formula  space group  case  theory  remark  result
amorphous SiO2 with 4.1 OH/nm²  -  reaction O-H* + Mo(PhEt)2 → O-Mo(PhEt)(PhEt·H)* (Mo(PhEt)2 = bis(ethylbenzene)molybdenum) at a full inhibitor layer of bis(dimethylamino)dimethylsilane (bound by SiMe2(NMe2)2 + H* → SiC4H12N* + C2H7N; 2.1 per nm²), less one molecule per cell,, in-plane cell area 1.45 nm²  ωB97M-V//r²SCAN+rVV10  not checked against measurements; a lower path may exist; a spectator ligand has slipped on or left its metal; an unconfirmed saddle; one patch of a glass that a learned potential made; the reference layer relaxed to a lower form; the slab has a lower form  transition-state energy referenced to the reactants at infinite separation 1.69 eV; barrier height measured from the adsorbed state 2.75 eV
XeF2/α-Al2O3(0001) adsorption system, fluorinated surface with 15.3 bridging fluorine atoms/nm²  -  coverage 0.73 × 10¹⁴ cm⁻², molecular state  rev-vdW-DF2//r²SCAN+rVV10  not checked against measurements  ΔE_ads (negative means binding) -0.21 eV
initially bare Pt(110), after adsorbing 18.4 Cl per nm²  -  removal of one surface atom as PtCl4(g), 0.87 nm² cell  r²SCAN+rVV10  not checked against measurements; a rebuilt layer, which a real surface needn't reach; an upper bound  minimum removal energy over the sites sampled, any ligands coming from the surface 4.00 eV
surface reaction MoF(ads) → Mo(ads) + F(ads) on Mo(321)  -  -  RPBE//rev-vdW-DF2  -  activation energy from the adsorbed reactant 0.44 eV
uncovered (111) face of aluminum  -  C atom (bonded to H, N and C; one of 2 alike) of intact adsorbed pyridine, adsorbate coverage of 0.91 per nm²  r²SCAN ΔSCF on r²SCAN+rVV10 geometries  not checked against measurements  core-level C 1s binding-energy shift (relative to C bonded to H, N and C in gaseous pyridine, after adding the adsorbate-free surface's work function) -1.89 eV; initial-state part of the C 1s shift (relative to C bonded to H, N and C in gaseous pyridine, after adding the adsorbate-free surface's work function) 1.66 eV; final-state (screening) part of the C 1s shift (relative to C bonded to H, N and C in gaseous pyridine, after adding the adsorbate-free surface's work function) -3.55 eV
O interstitial in amorphous In-Ga-Zn-O (In:Ga:Zn = 3:1:1)  -  O_a–O_b peroxo species when q = 0, r(O_a–Ga) = 2.08 Å, r(O_a–In) = 2.11 Å, r(O_b–In) = 2.18, 2.24, 2.43 Å  r2SCAN meta-GGA  a learned potential made the glass; not checked against measurements, and a related check on crystals missed; a single hole may be bound too weakly; one site in one model; a lower form of another sort isn't counted  E_CBM - E(0/−) 0.63 eV; E_CBM - E(−/2−) 0.87 eV; E(0/−) - E_VBM 0.61 eV; E(−/2−) - E_VBM 0.38 eV
interstitial H in loosely packed, low-density amorphous InGaZnO4 (5.24 g/cm³)  -  averaged over 5 sites surrounded by 1 In  HSE06 hybrid DFT  a learned potential made the glass; not checked against measurements; in r2SCAN it would probably ionise first at some sites; a larger cell would probably lower r2SCAN's barrier at some sites  minimum barrier for a single hop converting M–H to hydroxyl, q = -1 0.83 eV
CH3CH(CH3)NCCH2 adsorbed on Si-terminated NiSi2(111)  -  -  r²SCAN+rVV10//rev-vdW-DF2  the same calculation in rev-vdW-DF2 missed its lab check on binding energies  ΔG_ads (harmonic approximation, 200 °C, 10 Pa) -0.97 eV; ΔG_ads (harmonic approximation, 300 °C, 10 Pa) -0.66 eV; ΔG_ads (harmonic approximation, 400 °C, 10 Pa) -0.35 eV
cubic silicon (Si)  Fd-3m  Sb substituting for Si at an intrinsic stacking fault (ISF) on (111), net charge +1 e  HSE06 on r²SCAN geometries (VASP)  not checked against measurements; may be wrong, to judge by measurements  segregation energy at the site closest to the fault plane (negative = bound) -0.039 eV
gaseous Ga(SMe)3⁺  -  doublet, cation of: tris(methanethiolato)gallium  ωB97X-D3(BJ)  -  shortest central atom–ligand distance d(Ga–S) 2.136 Å; longest centre–ligand distance r_max(Ga–S) 2.381 Å; smallest S–Ga–S valence angle 107 deg; maximum S–Ga–S valence angle 140 deg
substitutional In at a site 0.7 Å below the Ru(10-10) surface  -  off-site relaxation of In  rev-vdW-DF2  this method missed its lab check on pure metals  energy change on replacing one ruthenium atom with indium drawn from gaseous InH3 less 3/2 H2, the removed atom going to solid ruthenium -2.95 eV; E_seg (vs. equivalent site 4.6 Å deep, negative when this site is preferred) -1.98 eV
aqueous cleavage of the Si-Si bond of Si(OSiH3)(SiH3)(OH)-SiH3 (a cluster model of silicon with oxygen) by HF  -  associative attack at 1 molar etchant, with 3 more water molecules included explicitly  B3LYP-D4/C-PCM  this method missed its lab check  rise in G at 25 °C evaluated between the same two points as the ωB97M-V barrier 92.3 kJ/mol
wurtzite AlN with Hf on 4.17% of the cation sites and C on 4.17% of the anion sites  -  stress-free, one quasi-random Al46Hf2C2N46 cell, single domain  HSE06 hybrid DFT  the same calculation in r2SCAN+rVV10 missed its lab check  33 component of the piezoelectric strain tensor d 7.3 pm/V; 31 component of the piezoelectric strain tensor d -2.8 pm/V; 15 component of the piezoelectric strain tensor d -2.3 pm/V; d33,f (clamped film, along c) 5.56 pm/V
nitrogen vacancy near the Si3N4/Si(111) interface  -  a-Si3N4, 4.2 Å from interface 2, 3-Si-bonded site, EF at Si VBM, chemical potential from the N2 molecule  HSE06 hybrid DFT  one site in one model; includes a wider rearrangement of the stack; not converged with the cell's size; not checked against measurements  formation energy of the 0 charge state 2.53 eV; formation energy of the -1 charge state 4.19 eV
gas-phase reaction TaF5 + H2 → TaHF4 + HF  -  -  transition-state theory on CCSD(T)//PBE0-D3(BJ)  not checked against measurements; the saddle lies below the separated products  base-10 logarithm of the per-molecule reaction rate in s⁻¹ at 200 °C and p(co-reactant) = 100 Pa -13.0; base-10 logarithm of the per-molecule reaction rate in s⁻¹ at 300 °C and p(co-reactant) = 100 Pa -10.0; base-10 logarithm of the per-molecule reaction rate in s⁻¹ at 400 °C and p(co-reactant) = 100 Pa -7.9
rutile SnO2  P42/mnm  Mn on Sn's site, with the pure elements as reservoirs  rev-vdW-DF2 with HSE06 band edges  not checked against measurements  defect formation energy with EF halfway between the VBM and CBM 0.05 eV; equilibrium charge state for a mid-gap Fermi level 0.00 e
wz-AlN with Hf and compensating vacancies on 6.25% and 2.08% of the cation lattice sites, respectively  -  (0001) film, -2% biaxial strain, one Al44Hf3N48 SQS  r2SCAN meta-GGA  not checked against measurements  c-axis longitudinal speed of sound under open-circuit conditions 10.05 km/s
gas-phase dissociative ionization e⁻ + GeH3(OiPr) → GeH3⁺ + OiPr + 2 e⁻  -  -  CCSD(T)//ωB97X-D3(BJ)  not checked against measurements  thermodynamic threshold energy at 0 K 11.82 eV
CH3CH2CH2CH3 adsorbed on Ni(111)  -  -  detailed balance with unit sticking on r²SCAN+rVV10//rev-vdW-DF2  the same calculation in rev-vdW-DF2 missed its lab check on binding energies  base-10 logarithm of the desorption rate constant in s⁻¹ at 200 °C 9.7; base-10 logarithm of the desorption rate constant in s⁻¹ at 300 °C 10.6; base-10 logarithm of the desorption rate constant in s⁻¹ at 400 °C 11.3
sodium–vanadium neutral-atom pair in isolation  -  lowest electronic state found, relative to the separated-atom limit  scalar-relativistic PBE0  not checked against measurements  interaction energy ΔE_int at 1 Å 57.25 eV; interaction energy ΔE_int at 1.1 Å 37.09 eV; interaction energy ΔE_int at 1.2 Å 23.88 eV; interaction energy ΔE_int at 1.3 Å 15.48 eV; interaction energy ΔE_int at 1.4 Å 10.20 eV; interaction energy ΔE_int at 1.5 Å 6.885 eV
the aqueous oxidation of the Ge-H bond of Ge(SiH3)(OH)2-H (a cluster model of SiGe) by HO2⁻  -  3 further explicit waters, etchant at 1 mol/L, one-step oxidation  ωB97M-V/SMD//B3LYP-D4  this method missed its lab check; probably too high, as this functional overestimates saddles with a long O-O bond  Gibbs free energy of the transition state (Ge–O and H–O formation, Ge–H and O–O cleavage) relative to the separated reactants at 25 °C 100.9 kJ/mol
H2O adsorbed on hydroxylated monoclinic HfO2(-111) with 2.3 × 10¹⁴ terminal and 2.3 × 10¹⁴ bridging OH per cm²  -  coverage 0.76 × 10¹⁴ cm⁻², molecular state  r²SCAN+rVV10  not checked against measurements  ΔE_ads (negative means binding) -1.40 eV
cubic Zr3Al  Pm-3m  native Al interstitial (Al_i)  GGA-PBEsol  the same calculation in r2SCAN missed its lab check on diffusion in compounds  migration energy 0.07 eV; activation enthalpy of diffusion, ΔHf + ΔHm, at stoichiometry and 300 °C 4.11 eV
reaction TiCl4(AsH3)(g) + e⁻ → TiCl3(AsH3)⁺(g) + Cl⁻(g) + e⁻  -  -  ωB97M-V//ωB97X-D3(BJ)  not checked against measurements  thermodynamic threshold energy at 0 K 7.21 eV